Computed values

At the PBE0-D3(BJ)//ωB97X-D3(BJ) level, the gas-phase abstraction Co(tmeda)Cl2 + H → Co(CH3N(CH2)CH2CH2N(CH3)CH3)Cl2 + H2 (tmeda: tetramethylethylenediamine) (remark: the same calculation in ωB97M-V missed its lab check on transition metals' reaction enthalpies; spin-contaminated) shows an enthalpy change from reactants to products at 298 K of -67.4 kJ mol⁻¹.
At the RPBE on r2SCAN+rVV10 geometries level, one Co atom on free-standing monolayer 1H-WS2 with two S vacancies, one in each face and as close as they can be (remark: not checked against measurements) shows a trans-sheet penetration energy barrier measured from the as-landed position of 2.80 eV.
According to HSE, a vacancy of Si in beta-Si3N4 in P63/m (in its lowest form at each charge) (remark: the supercell may bias an open shell's anisotropy; not checked against measurements) has a ΔE^f (q = 0, hydrostatic, ΔV/V_0 = -1.5%) of -49 meV, a ΔE^f (q = 0, hydrostatic, ΔV/V_0 = +1.5%) of 21 meV, a formation energy at -2% (001) biaxial strain relative to the unstrained crystal, q = 0 of -264 meV, a formation energy at +2% (001) biaxial strain relative to the unstrained crystal, q = 0 of 55 meV, a strain-induced shift in formation energy for the lowest-energy defect orientation, uniaxial stress along [100], -1% strain, q = 0 of -118 meV and a strain-induced shift in formation energy for the lowest-energy defect orientation, uniaxial stress along [100], +1% strain, q = 0 of -25 meV.
At the RPBE//rev-vdW-DF2 level, atomic H adsorbed on Si-terminated C49-TiSi2(021) (axes a < c < b) (remark: the same calculation in rev-vdW-DF2 missed its lab check) shows a ΔE_form, H2(g) reference of -0.28 eV.